We ran one-shot HSE06 on r2SCAN+rVV10 orbitals and geometries on a t-HfO2 (101) slab in vacuum (P42/nmc, 6 cation layers) (indexed on a 3.6 × 3.6 × 5.2 Å cell, bare, doped with 1 Zr for Hf per 45 Å² cell, dopants in the outermost cation layer) (remark: the same calculation in r2SCAN+rVV10 missed its lab check; the doped film is only metastable; the doped film is only metastable with the dopants in the middle) and found that its segregation energy from the film's middle (negative if favorable) is -0.095 eV per Zr.